DFT results

[a collision-limit estimate on CCSD(T)//PBE0-D3(BJ)] the gas-phase reaction MoO2Cl2(NH3) → MoO2Cl2 + NH3 (remark: not checked against measurements): log10 of an upper bound on the high-pressure rate constant in s⁻¹ (200 °C) = 9.9, log10 of an upper bound on the high-pressure rate constant in s⁻¹ (300 °C) = 11.2, log10 of an upper bound on the high-pressure rate constant in s⁻¹ (400 °C) = 12.1
[a collision-limit estimate on ωB97M(2)//PBE0-D3(BJ)] gas-phase reaction La(dmae)3 → La(dmae)2 + dmae, dmae: 2-dimethylaminoethoxo (remark: not checked against measurements; the functionals disagree widely): log10 of an upper bound on the high-pressure rate constant in s⁻¹ (200 °C) = -36.3, log10 of an upper bound on the high-pressure rate constant in s⁻¹ (300 °C) = -26.3, log10 of an upper bound on the high-pressure rate constant in s⁻¹ (400 °C) = -19.3
[a collision-limit estimate on ωB97M(2)//PBE0-D3(BJ)] the gas-phase reaction LaBr3 → LaBr2 + Br (remark: not checked against measurements): log10 of an upper bound on the high-pressure rate constant in s⁻¹ (200 °C) = -33.3, log10 of an upper bound on the high-pressure rate constant in s⁻¹ (300 °C) = -24.6, log10 of an upper bound on the high-pressure rate constant in s⁻¹ (400 °C) = -18.4
[a collision-limit estimate on CCSD(T)//PBE0-D3(BJ)] gas-phase reaction VOBr3 → VOBr2 + Br (remark: not checked against measurements): log10 of an upper bound on the high-pressure rate constant in s⁻¹ (200 °C) = -11.4, log10 of an upper bound on the high-pressure rate constant in s⁻¹ (300 °C) = -6.4, log10 of an upper bound on the high-pressure rate constant in s⁻¹ (400 °C) = -2.9
[a collision-limit estimate on CCSD(T)//PBE0-D3(BJ)] gas-phase reaction Pt(CO)3(NH3) → Pt(CO)2(NH3) + CO (remark: not checked against measurements): log10 of an upper bound on the high-pressure rate constant in s⁻¹ (200 °C) = 12.6
[a collision-limit estimate on PBE0-D3(BJ)] gas-phase reaction Sr(NEtMe)2 → Sr(NEtMe) + NEtMe (remark: not checked against measurements): log10 of an upper bound on the high-pressure rate constant in s⁻¹ (200 °C) = -6.9, log10 of an upper bound on the high-pressure rate constant in s⁻¹ (300 °C) = -2.2, log10 of an upper bound on the high-pressure rate constant in s⁻¹ (400 °C) = 1.1
[a collision-limit estimate on ωB97M-V//PBE0-D3(BJ)] the gas-phase reaction IrCl(cod) → IrCl + cod, cod: 1,5-cyclooctadiene (remark: not checked against measurements; unsure, as CCSD(T) disagrees; spin-orbit coupling is treated only roughly): log10 of an upper bound on the high-pressure rate constant in s⁻¹ (200 °C) = -24.1, log10 of an upper bound on the high-pressure rate constant in s⁻¹ (300 °C) = -16.5, log10 of an upper bound on the high-pressure rate constant in s⁻¹ (400 °C) = -11.1
[a collision-limit estimate on ωB97M(2)//PBE0-D3(BJ)] gas-phase reaction GeCl(OiPr)3 → Ge(OiPr)3 + Cl (remark: not checked against measurements): log10 of an upper bound on the high-pressure rate constant in s⁻¹ (200 °C) = -28.0, log10 of an upper bound on the high-pressure rate constant in s⁻¹ (300 °C) = -20.0, log10 of an upper bound on the high-pressure rate constant in s⁻¹ (400 °C) = -14.4
[a collision-limit estimate on ωB97M(2)//PBE0-D3(BJ)] gas-phase reaction CoCl(CO)4 → Co(CO)4 + Cl (remark: not checked against measurements; a ground state's spin is unsure): log10 of an upper bound on the high-pressure rate constant in s⁻¹ (200 °C) = -10.5, log10 of an upper bound on the high-pressure rate constant in s⁻¹ (300 °C) = -5.7, log10 of an upper bound on the high-pressure rate constant in s⁻¹ (400 °C) = -2.3
[a collision-limit estimate on PBE0-D3(BJ)] gas-phase reaction Li(NH2) → Li + NH2 (remark: not checked against measurements): log10 of an upper bound on the high-pressure rate constant in s⁻¹ (200 °C) = -15.2, log10 of an upper bound on the high-pressure rate constant in s⁻¹ (300 °C) = -9.8, log10 of an upper bound on the high-pressure rate constant in s⁻¹ (400 °C) = -6.0
[a collision-limit estimate on PBE0-D3(BJ)] gas-phase reaction [CdCl2]2 → 2 CdCl2 (remark: not checked against measurements): log10 of an upper bound on the high-pressure rate constant in s⁻¹ (200 °C) = 6.5, log10 of an upper bound on the high-pressure rate constant in s⁻¹ (300 °C) = 8.2, log10 of an upper bound on the high-pressure rate constant in s⁻¹ (400 °C) = 9.4
[a collision-limit estimate on PBE0-D3(BJ)] gas-phase reaction AlH(NMe2)2 → Al(NMe2)2 + H (remark: not checked against measurements): log10 of an upper bound on the high-pressure rate constant in s⁻¹ (200 °C) = -21.3, log10 of an upper bound on the high-pressure rate constant in s⁻¹ (300 °C) = -14.7, log10 of an upper bound on the high-pressure rate constant in s⁻¹ (400 °C) = -10.0
[a collision-limit estimate on ωB97M(2)//PBE0-D3(BJ)] gas-phase reaction [In(vinyl)Cl2]2 → 2 In(vinyl)Cl2 (remark: not checked against measurements): log10 of an upper bound on the high-pressure rate constant in s⁻¹ (200 °C) = 4.8, log10 of an upper bound on the high-pressure rate constant in s⁻¹ (300 °C) = 7.3, log10 of an upper bound on the high-pressure rate constant in s⁻¹ (400 °C) = 9.0
[a collision-limit estimate on r2SCAN-D4//PBE0-D3(BJ)] the gas-phase reaction AlBr3(OMe2) → AlBr3 + Me2O (remark: not checked against measurements): log10 of an upper bound on the high-pressure rate constant in s⁻¹ (200 °C) = 4.2, log10 of an upper bound on the high-pressure rate constant in s⁻¹ (300 °C) = 6.6, log10 of an upper bound on the high-pressure rate constant in s⁻¹ (400 °C) = 8.3
[a collision-limit estimate on r2SCAN-D4//PBE0-D3(BJ)] gas-phase reaction B(OH)3 → B(OH)2 + OH (remark: not checked against measurements): log10 of an upper bound on the high-pressure rate constant in s⁻¹ (200 °C) = -46.2, log10 of an upper bound on the high-pressure rate constant in s⁻¹ (300 °C) = -34.9, log10 of an upper bound on the high-pressure rate constant in s⁻¹ (400 °C) = -27.0
[a collision-limit estimate on PBE0-D3(BJ)] gas-phase reaction BFCl2 → BFCl + Cl (remark: not checked against measurements): log10 of an upper bound on the high-pressure rate constant in s⁻¹ (200 °C) = -37.5, log10 of an upper bound on the high-pressure rate constant in s⁻¹ (300 °C) = -28.0, log10 of an upper bound on the high-pressure rate constant in s⁻¹ (400 °C) = -21.3